crystal  space group  case  theory  remark  result
CdHgZn5Te7  R3m  -  r2SCAN+D4  -  average volume per atom 30.0 A^3/atom
Nb1 Re2 Zr1  P4/mmm  +2.25% shear strain between [100] and [001]  HSEsol  -  density of states within about 0.2 eV of the Fermi energy 0.471 states/eV per atom; average electron speed at the Fermi level 6.312 10⁵ m/s; elastic strain energy 2.228 meV per atom; τ 2.069 GPa
FeB-type manganese monoboride  -  -  PBEsol  without LO-TO splitting  ω_max(Γ) 779 1/cm
Al4AsSb3  Pmm2  -  LDA  -  average volume per atom 26.8 A^3/atom
MgZn4S4Te  R3m  -  PBEsol  -  average volume per atom 21.5 A^3/atom
Mn6 N1  P-31m  +1.6% biaxial strain in the (0001) plane, other dimensions held  r2SCAN  -  lowest q = 0 optical phonon frequency ν_opt (minus sign if imaginary) 167.2 1/cm
Hf2 In1 Nb2  I4/mmm  -  r2SCAN  -  electrical resistivity at 300 K 33.5 μΩ·cm
ordered SrGe0.5Si0.5N2  I-4  on the lattice of Ca2GeSiN4  PBEsol  -  theoretical Eg^dir 3.985 eV